DFT results

tetragonal NiPd₂Zn [P4/mmm], lattice parameters set to NiCu₂Zn values / DFT (PBEsol) / density of states within about 0.2 eV of the Fermi level: 0.902 states/eV per atom / mean Fermi velocity: 3.368 10⁵ m/s / spin polarisation near the Fermi level: -12.64 % / largest spin moment on one atom: 0.400 μB
Li3Br2I [I4/mmm] / MACE-MPA-0 (machine-learned potential) / volume: 23.5 Å³/atom
rhombohedral InAlPAs [R3m] / DFT (PBE) / volume: 24.8 Å³/atom
In2Si2O7 [C2/m], +2.25% biaxial strain in the (100) plane / AM05 / computed band gap: 2.38 eV